First-principles data

the gas-phase ion-pair formation e⁻ + CoCl2(NH2) → CoCl2⁻ + NH2⁺ + e⁻ by ωB97M-V//ωB97X-D3(BJ) (remark: not checked against measurements) -> reaction threshold energy from thermochemistry at 0 K 9.82 eV